DFT results

1. hexagonal TaB2(10-11)/hexagonal Hf3Al3C5(0001) stack: r2SCAN+rVV10 work of separation 2.95 J/m², shortest distance across 2.14 Å, contact potential 1.26 eV
2. Pnma Ru4Si3(001) on Cmc21 Bi2GeO5(110): r2SCAN+rVV10 with HSE06 band edges (remark: this method failed a lab check: a barrier's change between two metals on one substrate) hole barrier 3.09 eV
3. cubic HfRu(110)/orthorhombic perovskite NaMgF3(001) stack: r2SCAN+rVV10 (remark: this method failed a lab check: work of separation) work of separation 1.20 J/m²
4. interface between PtTe and Si(100): r2SCAN with HSE06 band edges (remark: this method failed its lab check) electron barrier 0.78 eV, hole barrier 0.34 eV
5. interface between Tb and Cd2SeTe(001): r2SCAN with HSE06 band edges (remark: this method failed a lab check: a barrier's change between two contacts on one III–V crystal; this method failed a lab check: a barrier's change between two nitrides or other such compounds on Si or Ge; 4f levels left out) electron barrier -0.15 eV, hole barrier 1.25 eV
6. tetragonal Ba2CaWO6(112)/rhombohedral BaTiO3(11-20) stack: r2SCAN+rVV10 work of separation 2.84 J/m², shortest distance across 1.85 Å, interface dipole 0.17 eV
7. interface between ScPd2Ga and Ge(100): r²SCAN interface energy 0.61 J/m²
8. crystalline NbPt/a-ZrO2 interface, with 2 O/nm² at the interface: r2SCAN with HSE06 band edges (remark: a learned potential made the glass; doubtful) hole barrier 3.734 eV
9. cubic ZnGa2O4(110)/orthorhombic LaInO3(001) heterojunction: r2SCAN+rVV10 with HSE06 band edges valence offset (film less substrate) -0.79 eV, conduction offset (film less substrate) -0.72 eV
10. crystalline V3Hf/a-HfO2 interface, with 7 O/nm² at the interface: r2SCAN with HSE06 band edges (remark: a learned potential made the glass; doubtful) hole barrier 4.271 eV
11. P-3m1 Mg3Sb2(0001) on C2/c VS4(11-1): r2SCAN+rVV10 work of separation 0.40 J/m², shortest distance across 2.68 Å, interface dipole 0.17 eV
12. cubic NdSe(100)/cubic SrTl(110) stack: r2SCAN+rVV10 work of separation 0.78 J/m², shortest distance across 3.05 Å, contact potential -0.61 eV
13. rhombohedral KHoS2(10-11) contacted by rhombohedral Sb(0001): r2SCAN+rVV10 with HSE06 band edges (remark: this method failed a lab check: a barrier's change between two metals on one substrate; 4f levels left out) electron barrier 1.51 eV, hole barrier 1.67 eV
14. tetragonal InGaAs2(100) [zincblende (110)] contacted by L21 Co2MnGe(110): r2SCAN+rVV10 with HSE06 band edges (remark: this method failed a lab check: a barrier's change between two metals on one substrate) electron barrier -0.36 eV, hole barrier 0.92 eV
15. polar orthorhombic hafnia-structured ZrO2(100) with an Au(111) overlayer: r2SCAN+rVV10 spacing 2.30 Å
16. Si0.78125Ge0.125Sn0.09375/Si0.21875Ge0.75Sn0.03125 heterostructure (substrate: Si0.59375Ge0.40625(001)): HSE06+SOC electron barrier from the first layer into the second 0.237 eV, hole barrier from the first layer into the second -0.371 eV, calculated first layer's gap 0.824 eV, calculated second layer's gap 0.690 eV
17. I41/amd ZrSiO4(100) on P63/mmc MoSe2(0001): r2SCAN+rVV10 with HSE06 band edges valence offset (film less substrate) -3.55 eV, conduction offset (film less substrate) 1.54 eV
18. tetragonal TiSb2(112)/tetragonal KInTe2(211) stack: r2SCAN+rVV10 (remark: this method failed a lab check: work of separation) work of separation 0.63 J/m²
19. crystalline Ta3Lu/a-Al2O3 interface, with 7 O/nm² at the interface: r²SCAN (remark: a learned potential made the glass; this method failed its lab check) effective work function 3.765 eV
20. cubic BAs(100)/tetragonal RuIn3(001) heterojunction: r2SCAN+rVV10 with HSE06 band edges valence offset (film less substrate) -0.30 eV, conduction offset (film less substrate) 0.89 eV
21. tetragonal ThOSe(001) contacted by tetragonal HfH2(101): r2SCAN+rVV10 with HSE06 band edges (remark: this method failed a lab check: a barrier's change between two metals on one substrate) electron barrier -0.35 eV, hole barrier 1.66 eV
22. I-42d CuAlSe2(110) on P-4m2 AlInP2(100) [zincblende (110)]: r2SCAN+rVV10 work of separation 1.65 J/m², shortest distance across 2.23 Å, interface dipole 0.01 eV
23. V-terminated V3Si(001) with an In(101) overlayer: r2SCAN+rVV10 work of separation 2.55 J/m², work of adhesion (at most twice the metal's surface energy) 1.03 J/m², contact angle 0 degrees, spacing 1.66 Å
24. hexagonal NbN(10-10)/cubic GaP(110) stack: r2SCAN+rVV10 shortest distance across 1.76 Å, interface dipole 1.39 eV